Ru(0001) fully covered with fcc-site H, Al atom (bonded to C and 2 Cl, and to Ru of the surface) of intact adsorbed AlMeCl2, coverage = 0.99/nm2
functional: r2SCAN+rVV10
bond length Al-C: 1.94 Å
bond length Al-Cl: 2.14 Å
bond length Al-Ru (to the surface): 3.00 Å
height above the adsorbate-free surface's top heavy atom: 3.1 Å

β-Si3N4(0001) with 6.0 F and 6.0 NH per nm², Al atom (bonded to 2 C and Cl, and to F of the surface) of intact adsorbed AlMe2Cl, coverage 0.67 per nm²
functional: r2SCAN+rVV10
bond length Al-C: 1.94 Å
bond length Al-Cl: 2.17 Å
bond length Al-F (to the surface): 1.97 Å
height above the adsorbate-free surface's top heavy atom: 1.9 Å